DFT results

Crystal; Space group; Case; Functional; Remark; Result
polar orthorhombic (Pca21) ZrO2 with Al on 9.38% of the cation sites and V on 9.38% of the cation sites; -; σ = 0, single SQS configuration, Zr26Al3V3O64; r²SCAN+rVV10; "not checked against measurements; the polar phase is strongly distorted"; average high-frequency dielectric constant ε∞ 5.18
Si–Sn oxidation reaction between HO2⁻ and the SiF3–SnH3 molecular cluster model of SiGeSn in aqueous solution; -; reactants plus 3 explicit H2O, etchant conc. 1 M, multistep oxidative route; ωB97M-V/SMD//B3LYP-D4; "this method missed its lab check; the change with temperature is unreliable; B3LYP-D4 and ωB97M-V disagree, so the saddle may be misplaced"; "Δ‡G at 80 °C (greatest increase from the reactants or any preceding local minimum, counting those off the path) 42.9 kJ/mol; lg(k/s⁻¹) per bond from Eyring theory at 80 °C and c(etchant) = 1 mol/L 6.5"
Ti + Ir system (two neutral atoms in free space); -; most stable electronic state found; scalar-relativistic r²SCAN; -; energy gap between the two lowest electronic configurations found at 1.6 Å 0.55 eV
Mo_3 on clean monoclinic HfO2(-111); -; most favorable adsorption geometry found, cluster unreacted with the surface; DFT (PBEsol); "the same calculation in r2SCAN+rVV10 missed its lab check; a much lower form may have been missed; the flat form isn't level"; "E_form per atom (vs. bulk metal) 2.93 eV; E_bind per atom, free-atom reference (positive = stable) 4.19 eV"
gas-phase dissociative ionization e⁻ + InH2(NHMe) → InH(NHMe)⁺ + H + 2 e⁻; -; -; PBE0-D3(BJ)//ωB97X-D3(BJ); not checked against measurements; thermochemical reaction threshold ΔE(0 K) 9.47 eV
hydroxylated monoclinic ZrO2(-111) facet bearing 4.5 bridging OH groups per square nanometer; -; "reaction Ru(tmm)(CO)3 → Ru(tmm)(CO)2* + CO (Ru(tmm)(CO)3 = tricarbonyl(trimethylenemethane)ruthenium) at a full inhibitor layer of aniline (bound by aniline + OH* → C6H6N* + H2O; 2.3 per nm²), surface cell area 1.33 nm², p = 10 Pa"; transition-state theory on ωB97M-V//r²SCAN+rVV10; "not checked against measurements; with estimated vibrations"; log10 of the forward rate constant from the adsorbed state (s⁻¹) at 250 °C -9.1
prereaction complex for gas-phase formation of Al(CH3O)(CH3)2 and CH4 from Al(CH3)3 and CH3OH by protonolysis; -; singlet state; r²SCAN-D4//ωB97X-D3(BJ); not checked against measurements; ΔH(298 K) relative to separated reactants -80.8 kJ/mol
HCl/a-InGaZnO4, clean amorphous surface; -; molecularly adsorbed at 0.86 per nm²; HSE06-D3//r²SCAN+rVV10; "not checked against measurements; one small patch, and a learned potential made the glass; at best metastable, as a reacted form is lower in r2SCAN+rVV10"; E_ads (negative for stable adsorption) -0.52 eV
(10-10) face of beta-Si3N4 bearing 4.5 NH2 and 4.5 NH species per square nanometre; -; "surface Si atom (bonded to 4 N; 1.7 Å below the surface's top heavy atom; one of 6 alike)"; r²SCAN+rVV10; -; "shortest Si–N bond length 1.73 angstrom; distance from Si to its farthest bonded N neighbor 1.74 angstrom"
orthorhombic molybdenum nickel boride; -; r2SCAN-optimized geometry with lattice parameters a < b < c; HSE06 + Boltzmann transport with a constant mean free path; not checked against measurements; "[ρ(B) − ρ(0)]/ρ(0) (orbital, B ⊥ J, mean of three axes, Bλ = 100 T nm) 3.1 %; [ρ(B) − ρ(0)]/ρ(0) (orbital, B ⊥ J, mean of three axes, Bλ = 1000 T nm) 71 %; longitudinal orbital MR (three-axis average, field × mean free path = 100 T nm) 1.4 %; longitudinal orbital MR (three-axis average, field × mean free path = 1000 T nm) 25 %"
interstitial Fe inside the layer in free-standing monolayer 2H-MoTe2; -; -; dielectric-dependent range-separated hybrid r²SCAN; such values missed their lab check; "(+2/+1) thermodynamic transition level above the valence band edge -0.18 eV; (+2/+1) thermodynamic transition level below the conduction band edge 2.09 eV; ε(+2/+1) − E_vac -5.58 eV; (+1/0) thermodynamic transition level above the valence band edge 0.75 eV; (+1/0) thermodynamic transition level below the conduction band edge 1.15 eV; ε(+1/0) − E_vac -4.64 eV"
amorphous phase of In-Ga-Zn-O with 1:3:2 cation stoichiometry; -; "H atom (neighbours Zn at 1.65 Å (which has 3 O), Zn at 1.69 Å (3 O); nearest O at 2.53 and 2.63 Å) at interstitial H (charge -1; as H on metal; nearest metals Zn at 1.7 Å, Zn at 1.7 Å, Zn at 2.4 Å, Zn at 3.1 Å and In at 3.1 Å)"; HSE06 on r²SCAN geometries; "such values missed their lab check, which had only other elements; a learned potential made the glass; usually not the lowest form at this charge"; "nuclear quadrupole coupling constant C_Q of ²H 0.088 MHz; electric field gradient asymmetry parameter 0.12"
GaP; F-43m; interstitial Cu at the antiphase boundary on (110), after sliding sideways from the ideal structure, charge +1, relative to its lowest site in the bulk; HSE06 on r²SCAN geometries (VASP); not checked against measurements; "site energy at 1.6 Å from the fault center with 3 P and 2 Ga neighbors 0.037 eV; site energy at 4.9 Å from the fault center with 4 P neighbors -0.023 eV"
Hf(OiPr)4 adsorbed on Ru(0001), with a quarter layer of O in hcp hollows (2×2); -; molecularly adsorbed at 0.57 per nm²; r²SCAN+rVV10; -; "surface preparation energy (distortion to the adsorption geometry) 0.40 eV; energy cost of distorting the adsorbate from its free geometry to its adsorbed geometry 1.94 eV; E_int between the deformed adsorbate and surface -5.66 eV; non-local van der Waals contribution to the adsorption energy -1.58 eV"
alpha-quartz SiO2; P3221; N on O's site, in its lowest form at each charge; hybrid DFT (HSE06); "the supercell may bias an open shell's anisotropy; not checked against measurements"; "lowest principal value of the elastic dipole tensor for q = +1, EF = E_VBM (positive = expansive) -0.8 eV; second-largest principal value of the elastic dipole tensor Pij at q = +1 with the Fermi level at the valence band edge (positive sign for expansion) 1.2 eV; largest principal value of the elastic dipole tensor in charge state +1 with the Fermi level at the VBM (positive for lattice expansion) 1.8 eV"
gaseous RuCp(dmpd)⁻; -; doublet, rearranged, anion of: (cyclopentadienyl)(2,4-dimethylpentadienyl)ruthenium; ωB97X-D3(BJ); the ion is at best metastable; zero-point vibrational energy 6.585 eV
tetragonal W5Si3 (pentatungsten trisilicide); No. 140; hop of a host W atom into an adjacent W vacancy, W(16k) → equivalent W site, jump distance 2.87 Å, fractional displacement (0.15, 0, -0.5); RPBE + a wind-force scattering model; "the same calculation in r2SCAN missed its lab check; its sign is often wrong in transition metals"; K (= Z*w·ρ, j ∥ jump direction, negative along the electron flow) -277 μΩ·cm
(2×1)-O/W(110) with 1/2 ML of O at 3-fold sites; -; reaction H2 → H* + H* (on the surface's metal atoms), surface cell area 1.13 nm², p = 10 Pa; transition-state theory on optB88-vdW//r²SCAN+rVV10; r2SCAN+rVV10 missed its lab check on barriers; log10 of the forward rate constant from the adsorbed state (s⁻¹) at 250 °C 9.2
tetragonal TiAlN2; No. 141; interstitial Na diffusion, chemically ordered alloy; DFT (r2SCAN); -; "Bader charge of Na in the lowest-energy configuration 0.78 e; local magnetic moment on Na in the most stable configuration 0.0 μ_B; defect relaxation volume in the ground state 21.4 Å3; closest Na-N contact in the lowest-energy structure 2.03 angstrom; closest Na-Al contact in the lowest-energy structure 2.07 angstrom; closest Na-Ti contact in the lowest-energy structure 2.63 angstrom"
Mo (110), bare; -; "reaction Si(nPr)(OMe)3 → SiC5H13O2* + CH2O* + H* (in which further bonds part too; Si(nPr)(OMe)3 = trimethoxy(propyl)silane), cell footprint 1.12 nm²"; RPBE//r²SCAN+rVV10; r2SCAN+rVV10 missed its lab check on barriers; "ΔETS (vs. separated reactants) 0.98 eV; highest barrier measured from an on-path minimum 0.61 eV"
thermal ALD of NbSi2 on Si-terminated NbSi2(10-12) using Nb(N(CH3)2)5 followed by SiCl4 and then H2; -; doses: 10 Pa for 2 s then 100 Pa for 10 s then 100 Pa for 10 s, with 5 s purges; a mean-field microkinetic model on r²SCAN+rVV10//rev-vdW-DF2 (worse than guessing on published processes); "this model missed its lab check; growth from the precursor alone may be false; the model has no sink for the precursor's carbon, so any that stays limits growth; some by-products' volatility is assumed; saturation is unsure, as dense layers rebuild the surface; self-limited growth, off the film's composition, with solid NbC favoured"; "net per-cycle Nb growth at 400 °C 0.65 atoms/nm²; net per-cycle Si growth at 400 °C 0.60 atoms/nm²"
4H-carborundum; -; H-C pair (H_i–C_Si), 4H polytype, charge 0, Cs symmetry, local vibrational mode: the 3rd highest of 5, a bend or wag of H across its bond to C; RPBE at r²SCAN's lattice; -; mode frequency (harmonic) 992 1/cm
gaseous NbF2Cl2⁻; -; triplet, anion of: dichlorodifluoroniobium; ωB97X-D3(BJ); a ground state's spin is unsure; "zero-point vibrational energy 0.141 eV; minimum harmonic frequency ω_min 58 1/cm; maximum harmonic vibrational wavenumber 577 1/cm"
SiFCH3 on CsCl-structured RuSi(110), mixed Ru/Si termination; -; -; rev-vdW-DF2; -; "q_ads (Bader) 0.29 e; ΔΦ upon adsorption (1 adsorbate per 0.97 nm²) -0.07 eV; top harmonic vibrational frequency of the adsorbed species 3026 1/cm"
zinc-blende cadmium monosulfide; No. 216; C dopant on a Cd site (C_Cd); r²SCAN with HSE06 band edges; such peaks were too low in GaN; peak emission energy Eem for electron capture at charge +2 (if radiative) 0.63 eV
clean (111)-oriented platinum surface; -; one impact of a neutral 6.8 eV Xe atom, incidence angle 30° from the surface normal, impact parameters 1.75 and 1.50 Å to two top-layer Pt atoms, slab at 0 K, at peak force on the projectile; r²SCAN molecular dynamics; one trajectory, not a mean; "force acting on the projectile 9.2 eV/Å; projectile–Pt nearest-neighbor distance 2.23 angstrom; height of the topmost host atom minus that of the projectile -1.92 angstrom; kinetic energy carried by the projectile 3.88 eV"
clean GaAs(110); -; reaction Te (adatom) + As (top layer) → Te (top layer) + As (adatom) (an adatom's exchange into the top layer), 1.35 nm² cell; rev-vdW-DF2//r²SCAN+rVV10; not checked against measurements; energy change of the reaction 0.08 eV
aqueous conversion of [Zn(C2H8N2)2(H2O)2]²⁺ (octahedral, singlet, ligand bound by 4 amine N) to [Zn(C2H8N2)2]²⁺ (tetrahedral, singlet, ligand bound by 4 amine N); -; "balanced by liquid water; ligand, in any protonation state: ethylenediamine"; r²SCAN-D4/SMD//B3LYP-D4 with no outer waters; not checked against measurements; change in standard Gibbs free energy at 25 °C -6.5 kJ/mol
hexagonal Co (cobalt metal); No. 194; S interstitial at a basal ⟨a⟩ edge dislocation, 1/3⟨11-20⟩(0001) slip system, line direction ξ = ⟨1-100⟩, 1 defect per 8.7 Å of line length; RPBE; -; "shortest bond length of S at the dislocation core 2.11 angstrom; Löwdin Q(S), core site -0.23 e; m_Hirshfeld(S) at the dislocation core 0.01 μ_B; distance of the lowest-energy site from the dislocation core centre 2.2 angstrom; Voronoi excess volume of its most favourable core site before segregation 4.6 %"
amorphous In-Ga-Zn oxide (In:Ga:Zn = 2:1:2); -; "O atom (bonded to 4 In; 3.29 Å from the defect) at interstitial H (charge -1; as a hydroxyl; nearest metals Ga at 2.3 Å, In at 2.4 Å, In at 2.6 Å, Zn at 2.7 Å and In at 2.9 Å)"; DFT (r2SCAN); "not checked against measurements; a learned potential made the glass; metals trap two of the electrons, and in HSE06 such forms are almost never as stable as charge +1; without the cell's charged background, about 0.2 eV higher per unit of positive charge; with the core hole its sign may differ"; "initial-state O 1s core-level binding energy shift relative to the O average in the defect-free film 0.34 eV; initial-state O 1s core-level binding energy shift relative to the same atom in the defect-free structure -0.32 eV"
H-covered Ge(001)-2×1, with one C atom as the first atom's partner in its dimer; -; reaction H* + H* → H2(g) (recombinative desorption) at neighbouring atoms of two dimers in one row (Ge-H and Ge-H), 2.56 nm² cell; transition-state theory on rev-vdW-DF2//r²SCAN+rVV10; r2SCAN+rVV10 missed its lab check on barriers; "log10 of the rate constant in s⁻¹ at 300 °C 1.8; log10 of the rate constant in s⁻¹ at 400 °C 3.5; log10 of the rate constant in s⁻¹ at 500 °C 4.8"
a-Al2O3 with an OH site density of 7.2 sites/nm²; -; "reaction [C4H4N]* + MoO2Cl2 → Cl* + [C4H4N]MoO2Cl at a full inhibitor layer of pyrrole (bound by pyrrole + OH* → C4H4N* + H2O; 2.7 per nm²), cell footprint 1.11 nm²"; r²SCAN+rVV10; "one patch of a glass that a learned potential made; the slab has a lower form"; "reacting Mo···N separation at the transition state 2.50 angstrom; reacting Cl···Al separation at the transition state 2.42 angstrom; reacting Mo···Cl separation at the transition state 2.90 angstrom; reacting N···Al separation at the transition state 1.95 angstrom"